Simulation summary

Formula	Symmetry	Functional	Remark	Result
ordered Mg0.5Hg0.5Te	Pmn21, no. 31	r²SCAN	-	mean atomic volume 34.6 Å3/atom
ordered Cd0.5Zn0.5SiP2	I-4, no. 82	r²SCAN	without LO-TO splitting	highest Γ-point phonon frequency 487 cm⁻¹